Formula & Space group & Case & Functional & Remark & Total energy relative to the FM-initialised calculation [meV per Ni atom] \\
\hline
Ni$_{3}$TeO$_{6}$ & #146 & NM calculation & PBE+U & doubtful: it includes the strain energy of another functional's geometry & 1563 \\
Pd$_{3}$Ni$_{4}$ & #160 & NM calculation & DFT (PBEsol) & - & 64.58 \\
PtPdNi2 & Cm & no spin & DFT-LDA & doubtful: it includes the strain energy of another functional's geometry & 22.67 \\
La$_{2}$NiSnO$_{6}$ & #14 & NM calculation & PBEsol+U & doubtful: it includes the strain energy of another functional's geometry & 2163 \\
Ni & - & NM calculation & DFT (PBE) & - & 58.21 \\
Zn$_{2}$Ni$_{3}$O$_{5}$ & #166 & NM calculation & PBEsol+U & doubtful: it includes the strain energy of another functional's geometry & 2005 \\
NaNiO2 & Cmcm & spins alternating (001) planes & DFT-LDA & doubtful: it includes the strain energy of another functional's geometry & -2.24 \\
L10 NiAu & - & ↑↓↑↓ spin stacking of (100) planes & r2SCAN+rVV10 & doubtful: it includes the strain energy of another functional's geometry & 24.64 \\